According to PBEsol ΔSCF on r2SCAN+rVV10 geometries, a C atom (bonded to 2 H, N and C; one of 2 alike) of gaseous pyrrolidine (isolated molecule) has a C 1s binding energy (referenced to the vacuum level, calibrated to one measured line) of 291.22 eV and a ΔEB(C 1s) relative to C bound to 4 H in CH4(g) of 0.38 eV.
According to r2SCAN on r2SCAN+rVV10 geometries, intact adsorbed BuPO3H2 on SiO2 (amorphous, Si-CH3 coverage 4.1 nm⁻²) (adsorption density 0.69 nm⁻²) (remark: one small patch, and a learned potential made the glass) has a vacuum level with the adsorbate relative to that of the adsorbate-free surface of 0.03 eV.
At the RPBE//rev-vdW-DF2 level, the reaction MoCl4(g) + 2 SiH4(g) → Mo(s) + 2 SiCl2(g) + 4 H2(g) (remark: this method missed its lab check, putting depositions too far uphill) shows a ΔEel for the reaction of 0.53 eV, a reaction free energy at 200 °C with each gas at 1 bar of -1.40 eV, a reaction free energy at 300 °C with each gas at 1 bar of -1.76 eV and a reaction free energy at 400 °C with each gas at 1 bar of -2.13 eV.
At the HSE level, an interstitial carbon atom in Si (charge +1, spin 1/2, about C2v symmetry, nucleus: Si with 4 Si at 2.35 to 2.36 Å, 7.02 Å from the atom with the most spin, mean of 4 alike) shows a Voronoi atomic spin population ρ of 0.005 electrons and a site-projected net spin of p character (PAW sphere) of 0.002 electrons.
According to scalar-relativistic PBE0, the Ni + Tl system (two neutral atoms in free space) (collision: head-on, energy: CM frame, electronic state: lowest found) (remark: not checked against measurements) has a classical turning point at 300 eV of 0.896 Å, a classical turning point at 1000 eV of 0.664 Å and a classical turning point at 3000 eV of 0.4882 Å.
At the r²SCAN level, a nickel substitutional on aluminum in Al2 Cu1 in I4/mcm shows a point-defect relaxation volume from a 192-site supercell calculation of -7.1 Å³, a minimum interatomic distance between the defect atom and Al of 2.48 Å, a distance of the Ni defect atom from the centre of its site of 0.06 Å and a Bader charge of the Ni defect atom of -0.68 e.
According to PBEsol on HSE06 geometries, P on Si's site next to interstitial O in β-Si3N4 in P63/m (charge 0, spin 1/2, about Cs symmetry, nucleus: O with 1 P at 1.49 Å, part of the defect, 4.48 Å from the atom with the most spin) has an isotropic ¹⁷O HFCC of 0.04 MHz, an anisotropic ¹⁷O hyperfine coupling constant b (A∥ = a + 2b) of -0.05 MHz, a CQ(¹⁷O) of -4.38 MHz and a Voronoi atomic spin population ρ of 0.000 electrons.
According to r2SCAN ΔSCF on r2SCAN+rVV10 geometries, a Cl atom (bonded to Mo, and to 2 Co of the surface) of intact adsorbed MoO2Cl2 on clean (0001) surface of cobalt (adsorption density 1.19 nm⁻²) (remark: its lab check passed, but had no case like this; partly dissociated, with a bond stretched by over 18%; at best metastable, as a reacted form is lower) has a Cl 2p3/2 BE (vs. EF, one-point calibration to experiment) of 198.70 eV.
At the r2SCAN+rVV10//rev-vdW-DF2 level, the (110) surface of Mo3 Si1 in Pm-3n (outer planes as cut: Mo2/Si2/Mo2/Mo2 at depths of 0.0/0.9/1.7/2.6 Å) (remark: not checked against measurements) shows an E_surf (at mid-range chemical potentials) of 3.22 J/m^2.
According to r2SCAN ΔSCF on r2SCAN+rVV10 geometries, an N atom (in N2; bonded to N) of reacted N2O (split into N2 (on Co) and O (on Si)) on bare CoSi2(111), ending in a Si-Co-Si trilayer (coverage 0.91 per nm²) (remark: its lab check passed, but had no case like this; other products may be lower) has a N 1s BE (vs. EF, one-point calibration to experiment) of 398.58 eV.
According to r²SCAN, a Ga atom (bonded to 4 O; 3.69 Å from the defect) at interstitial H (charge +1; as a hydroxyl; nearest metals In at 2.6 Å, Zn at 2.6 Å, In at 2.6 Å, In at 2.6 Å and In at 2.7 Å) in amorphous In-Ga-Zn oxide (In:Ga:Zn = 5:1:3) (remark: such values missed their lab check; a learned potential made the glass) has a quadrupole interaction constant C_Q of the ⁷¹Ga nucleus of -14.8 MHz and an asymmetry parameter η of the electric field gradient tensor of 0.30.
According to ωB97M-V//ωB97X-D3(BJ), gaseous HfPhCl3 (name: trichloro(phenyl)hafnium) has a Hf 5d AO contribution to the excess-electron MO (optimized anion) of 63 %, a Hf 6s AO contribution to the excess-electron MO (optimized anion) of 14 %, a C 2p AO contribution to the excess-electron MO (optimized anion) of 7 %, a Cl 3p AO contribution to the excess-electron MO (optimized anion) of 7 %, a contribution from outside the free atoms' occupied shells to the extra electron's orbital in the optimised anion of 9 % and a r.m.s. radius of the attached electron's orbital in the geometry-optimised anion of 1.9 Å.